Calculated properties

With PBE0-D3(BJ)//ωB97X-D3(BJ), we obtain for the reactant complex of the gas-phase protolysis Ga(CH3)3 + CH3OH → Ga(CH3O)(CH3)2 + CH4 (singlet) (remark: not checked against measurements) a ΔH(298 K) relative to separated reactants of -46.7 kJ mol⁻¹. With r2SCAN-D4//ωB97X-D3(BJ) (ωB97X-V for some structures), we obtain for the post-reactive complex for WOF4 + AlCl3 → WOClF3 + AlCl2F (ligand exchange, gas phase) (spin-zero state) (remark: not checked against measurements) a ΔH(298 K) relative to separated reactants of -128.1 kJ mol⁻¹. With r2SCAN-D4//ωB97X-D3(BJ), we obtain for the reactant complex of the gas-phase protolysis AlF3 + HI → AlF2I + HF (singlet) (remark: not checked against measurements) a ΔH(298 K) relative to separated reactants of -46.1 kJ mol⁻¹. Calculations on the post-reactive complex for NbF5 + AlI3 → NbF4I + AlFI2 (ligand exchange, gas phase) (spin-zero state) with ωB97M-V//ωB97X-D3(BJ) (remark: not checked against measurements) yield a ΔH(298 K) relative to separated reactants of -118.5 kJ mol⁻¹. With PW6B95-D3(BJ)//ωB97X-D3(BJ), we obtain for an intermediate of the gas-phase silylation Rh(acac)(cod) + Si2H6 → Rh(SiH3)(cod) + SiH3OC(CH3)(CHC(CH3)(O)) (singlet, whose only reacting bonds are the old Rh-O and the new Rh-Si; acac: acetylacetonate, cod: 1,5-cyclooctadiene) (remark: not checked against measurements) a ΔH(298 K) relative to separated reactants of -33.9 kJ mol⁻¹. Calculations on an intermediate complex in the ligand exchange NbF5 + AlH3 → NbHF4 + AlH2F in the gas phase (singlet spin state, old bonds retained alongside the new) with r2SCAN-D4//ωB97X-D3(BJ) (remark: not checked against measurements) yield a ΔH(298 K) relative to separated reactants of -126.6 kJ mol⁻¹. Calculations on the product complex of the gas-phase abstraction TiF4 + H → TiF3 + HF (doublet) with ωB97M-V//ωB97X-D3(BJ) (remark: not checked against measurements) yield a ΔH(298 K) relative to separated reactants of -75.2 kJ mol⁻¹. Calculations on the product complex of the gas-phase ligand exchange Co(acac)2 + AlH3 → CoH(acac) + AlH2(acac) (quartet; acac: acetylacetonate) with PW6B95-D3(BJ)//ωB97X-D3(BJ) (remark: not checked against measurements) yield a ΔH(298 K) relative to separated reactants of -157.1 kJ mol⁻¹. With ωB97M-V//ωB97X-D3(BJ), we obtain for the product complex of the gas-phase ligand exchange Ga(CH3)3 + Al(C2H5)3 → Ga(C2H5)(CH3)2 + Al(C2H5)2(CH3) (singlet) (remark: not checked against measurements) a ΔH(298 K) relative to separated reactants of -66.6 kJ mol⁻¹. Calculations on the reactant complex of the gas-phase reaction Ru(dmpd)2 + Si(OH)4 → Ru(OSi(OH)3)(dmpd) + Hdmpd (singlet; second reactant: a molecular model of a silanol, in a model with no Si-H; surface modeled: silica; Hdmpd: 2,4-dimethyl-1,3-pentadiene, dmpd: 2,4-dimethylpentadienyl) with PBE0-D3(BJ)//ωB97X-D3(BJ) (remark: not checked against measurements) yield a ΔH(298 K) relative to separated reactants of -33.7 kJ mol⁻¹. Calculations on the gas-phase adduct of WOCl4 with H2O2 preceding protonolysis to WO(OOH)Cl3 and HCl (spin-zero state) with PBE0-D3(BJ)//ωB97X-D3(BJ) (remark: not checked against measurements) yield a ΔH(298 K) relative to separated reactants of -53.4 kJ mol⁻¹. Calculations on the product-side complex on the gas-phase pathway from HN(CH3)2 + Si(O)(OSiH3)3 to CH3NHCH2 + Si(OH)(OSiH3)3 (doublet; second reactant: a molecular model of a non-bridging oxygen, which is an Si-O radical; surface modeled: silica) with PW6B95-D3(BJ)//ωB97X-D3(BJ) (remark: not checked against measurements) yield a ΔH(298 K) relative to separated reactants of -161.2 kJ mol⁻¹.